DFT results

r²SCAN gives the Ge–N complex (Ge_Y–N_O) in cubic Y2O3 (charge state -2, at the Y site with 6 O neighbors at 2.28 Å) (remark: such values missed their lab check, which had only other elements) a defect-induced change in the 3d binding energy of one yttrium atom 2.6 Å from the center of the defect (initial-state model, relative to the perfect crystal) of -0.69 eV, a defect-induced change in the 3d binding energy of one yttrium atom 2.7 Å from the center of the defect (initial-state model, relative to the perfect crystal) of -0.78 eV, a defect-induced change in the 3d binding energy of one yttrium atom 3.0 Å from the center of the defect (initial-state model, relative to the perfect crystal) of -0.56 eV, a defect-induced change in the 3d binding energy of one yttrium atom 3.6 Å from the center of the defect (initial-state model, relative to the perfect crystal) of -0.56 eV, a defect-induced change in the 3d binding energy of one yttrium atom 3.9 Å from the center of the defect (initial-state model, relative to the perfect crystal) of -0.69 eV and a defect-induced change in the 3d binding energy of one yttrium atom 4.6 Å from the center of the defect (initial-state model, relative to the perfect crystal) of -0.77 eV.